DFT results

* cubic Si(100)/rhombohedral TlBiS₂(10-14) junction: r2SCAN+rVV10 separation work 1.24 J/m², shortest distance across the interface 2.14 Å, dipole potential step across the interface 0.136 eV
* Fd-3m ZnGa2O4(110) on Fm-3m PbF2(110): r2SCAN+rVV10 separation work 1.03 J/m², shortest distance across the interface 1.92 Å, dipole potential step across the interface 1.26 eV
* cubic TiC(100)/cubic LaZn(100) junction: r2SCAN+rVV10 separation work 2.23 J/m², shortest distance across the interface 1.98 Å, contact potential across the interface 0.483 eV
* C-type Lu₂O₃(100)/tetragonal Sr₄P₂O(001) junction: r2SCAN+rVV10 separation work 1.69 J/m², shortest distance across the interface 2.35 Å, dipole potential step across the interface -1.17 eV
* I4/mcm Mo5Si3(100) on Imm2 SrSi6N8(100): r2SCAN+rVV10 (remark: this method failed a lab check: work of separation) separation work 2.97 J/m²
* CrSi2-type TaGe₂(0001)/hexagonal Ho(0001) junction: r2SCAN+rVV10 separation work 3.31 J/m², shortest distance across the interface 2.69 Å, contact potential across the interface 1.01 eV
* cubic TaN(100)/cubic ZrN(100) junction: r2SCAN+rVV10 separation work 4.04 J/m², shortest distance across the interface 2.22 Å, contact potential across the interface 0.793 eV
* P4/nmm BaHCl(001) on P42/nmc HfO2(001): r2SCAN+rVV10 separation work 0.633 J/m², shortest distance across the interface 2.49 Å, dipole potential step across the interface -0.508 eV
* face-centered cubic Pt(111)/monoclinic Sc₂Si₂O₇(110) junction: r2SCAN+rVV10 (remark: this method failed a lab check: work of separation) separation work 0.921 J/m²
* tetragonal Bi₂OS₂(001)/hexagonal MoSe₂(0001) junction: r2SCAN+rVV10 separation work 0.364 J/m², shortest distance across the interface 3.66 Å, dipole potential step across the interface -0.0123 eV
* half-Heusler TaRuSb(110)/cubic Si(110) junction: r2SCAN+rVV10 separation work 2.71 J/m², shortest distance across the interface 2.48 Å, dipole potential step across the interface -1.05 eV
* cubic PbS(100)/tetragonal InGaAs₂(100) [zincblende (110)] junction, coincidence cell 4: r2SCAN+rVV10 separation work 0.397 J/m², shortest distance across the interface 2.65 Å, dipole potential step across the interface -0.590 eV
* cubic HfW₂(110)/orthorhombic ScSi(001) junction: r2SCAN+rVV10 separation work 4.09 J/m², shortest distance across the interface 2.41 Å, contact potential across the interface -0.0215 eV
* P42/nmc HfO2(001) on Ibam Ba2ZnSb2(010): r2SCAN+rVV10 separation work 0.879 J/m², shortest distance across the interface 2.71 Å, dipole potential step across the interface 1.53 eV
* orthorhombic Bi₂MoO₆(100)/cubic MgAl₂O₄(110) junction: r2SCAN+rVV10 separation work 1.88 J/m², shortest distance across the interface 1.83 Å, dipole potential step across the interface 0.184 eV
* face-centered cubic Pt(111)/trigonal GaPO₄(10-10) junction, coincidence cell 3: r2SCAN+rVV10 (remark: this method failed a lab check: work of separation) separation work 0.746 J/m²
* F-43m AlAs(110) on Cmc21 Ge2ON2(110): r2SCAN+rVV10 separation work 1.50 J/m², shortest distance across the interface 1.79 Å, dipole potential step across the interface 0.450 eV
* monoclinic LuTaO₄(010)/trigonal TiS₂(0001) junction: r2SCAN+rVV10 separation work 0.256 J/m², shortest distance across the interface 2.94 Å, dipole potential step across the interface -0.0660 eV
* fcc Cu(100)/tetragonal Zr₃Si(100) junction: r2SCAN+rVV10 separation work 3.26 J/m², shortest distance across the interface 2.33 Å, contact potential across the interface 1.22 eV
* P63mc CuI(10-10) on P2/c ZnWO4(111): r2SCAN+rVV10 separation work 0.414 J/m², shortest distance across the interface 1.96 Å, dipole potential step across the interface 0.0526 eV
* stannite-type Ag₂ZnSnS₄(001)/orthorhombic CaZrO₃(100) junction: r2SCAN+rVV10 separation work 0.553 J/m², shortest distance across the interface 2.29 Å, dipole potential step across the interface 0.635 eV
* Fm-3m K2PtCl6(111) on Fm-3m Cs2TeBr6(111): r2SCAN+rVV10 separation work 0.232 J/m², shortest distance across the interface 3.30 Å, dipole potential step across the interface -0.00208 eV
* C11b TaNi₂(001)/rhombohedral BaNiF₆(10-10) junction: r2SCAN+rVV10 (remark: this method failed a lab check: work of separation) separation work 1.96 J/m²
* hexagonal MoTe₂(0001)/tetragonal Zr₃GeO₈(101) junction: r2SCAN+rVV10 separation work 0.495 J/m², shortest distance across the interface 3.03 Å, dipole potential step across the interface -0.273 eV
* cubic TiC(100)/tetragonal InGaSb₂(112) [zincblende (110)] junction: r2SCAN+rVV10 (remark: this method failed a lab check: work of separation) separation work 0.885 J/m²
* Pd(111) coating on β-gallia-type Al₂O₃(100): r2SCAN+rVV10 (remark: this method failed a lab check: a work of adhesion's change between two substrates) ideal work of separation (W_sep) 0.800 J/m², effective work of adhesion min(W_sep, 2γ_metal) 0.802 J/m², Young's contact angle 125 deg [experiment: Pd on Al2O3 (α): work of adhesion 1.52 J/m² ((0001) face, liquid metal, in vacuum, sessile drop contact angle)]
* tetragonal ZrH₂(101)/tetragonal ZrSiS(001) junction, coincidence cell 2: r2SCAN+rVV10 separation work 1.18 J/m², shortest distance across the interface 2.42 Å, contact potential across the interface -1.19 eV
* Fm-3m VN(100) on R-3m Bi2Te2S(0001): r2SCAN+rVV10 (remark: this method failed a lab check: work of separation) separation work 0.476 J/m²
* Bi(0001) coating on Li₂O(110): r2SCAN+rVV10 (remark: this method failed a lab check: a work of adhesion's change between two substrates) ideal work of separation (W_sep) 0.340 J/m², effective work of adhesion min(W_sep, 2γ_metal) 0.339 J/m², Young's contact angle 84.8 deg
* face-centered cubic Au(111)/cubic ScPd₃(111) junction: r2SCAN+rVV10 separation work 3.16 J/m², shortest distance across the interface 2.82 Å, contact potential across the interface 0.886 eV
* R-3m B6P(10-11) on F-43m AlSb(110): r2SCAN+rVV10 separation work 2.06 J/m², shortest distance across the interface 2.13 Å, dipole potential step across the interface 0.970 eV
* F-43m BN(110) on P-4m2 AlInP2(100) [zincblende (110)]: r2SCAN+rVV10 separation work 0.265 J/m², shortest distance across the interface 3.07 Å, dipole potential step across the interface -0.141 eV